formula  symmetry  system  functional  result  expt.
U2TiO6  C2/c, no. 15  -  r2SCAN+U  maximum local magnetic moment 1.68 Bohr magnetons; J_s 0.00 T; ferromagnetic stabilization energy relative to the lowest competing magnetic order -1 meV per magnetic atom  -
thorium ditelluride  P-3m1, no. 164  compare: structure  LDA  V_0 (LDA) 37.26 Å3/atom; LDA formation energy -1.046 eV atom⁻¹  -
Rh2Pt6B  P63/mmc, no. 194  -  r²SCAN  maximum local magnetic moment 0.20 Bohr magnetons; J_s 0.10 T; absolute spin polarisation at the Fermi level 7 %; ferromagnetic stabilization energy relative to the lowest competing magnetic order 0.0 meV per magnetic atom  -
UOTe  P4/nmm  -  r2SCAN+rVV10  maximum local magnetic moment 1.77 Bohr magnetons; J_s 0.39 T; absolute spin polarisation at the Fermi level 59 %; ferromagnetic stabilization energy relative to the lowest competing magnetic order 5 meV per magnetic atom  ordered moment = 2.1 μB (for U, neutron diffraction)
potassium hydrogen selenite  P-1, no. 2  -  r²SCAN  crystallographic density D_x 3.25 g/cm^3; ΔE vs. competing phases -2 meV atom⁻¹; E_coh 3.66 eV atom⁻¹  -
BeInAsTe  Pmn21, no. 31  -  r2SCAN+rVV10  crystallographic density D_x 5.39 g/cm^3; ΔE vs. competing phases 10 meV atom⁻¹; E_coh 3.43 eV atom⁻¹  -
manganese(VI) oxide  Pm-3m, no. 221  non-spin-polarized  r2SCAN+U  mean atomic volume 11 Å3/atom  -
BeSO4  C2221  -  PBE  crystallographic density D_x 2.40 g/cm^3; ΔE vs. competing phases 10 meV atom⁻¹; E_coh 5.02 eV atom⁻¹  BeSO4 (tetragonal, I-4): density = 2.443 g/cm³ (298 K)
V5O4(PO4)2  P1, no. 1  -  r²SCAN  crystallographic density D_x 4.33 g/cm^3; ΔE vs. competing phases 27 meV atom⁻¹; E_coh 5.93 eV atom⁻¹  -
Zr5Ti3Mo2Cu2  P4mm, no. 99  -  r²SCAN  mean atomic volume 18 Å3/atom  -
CoFe2SiO6  R3, no. 146  -  r2SCAN+U  net magnetization 0.7 μ_B/atom  -
RbAuSe  Cmcm  -  HSE06  calculated energy band gap 2.6 eV  -